r2SCAN meta-GGA run on GaAs (gallium monoarsenide) (space group F-43m), ordered substitutional alloy with Be occupying 1/8 of the Ga sites, cell formula Ga7BeAs8, SG F-43m, charge 0, tensile axis [111], other σij = 0 finished: true tensile stress (at 1% tensile strain) = 1.24 GPa, true tensile stress (at 2.5% tensile strain) = 3.01 GPa, true tensile stress (at 5% tensile strain) = 5.90 GPa, true tensile stress (at 7.5% tensile strain) = 8.51 GPa, true tensile stress (at 10% tensile strain) = 10.8 GPa, true tensile stress (at 12.5% tensile strain) = 12.5 GPa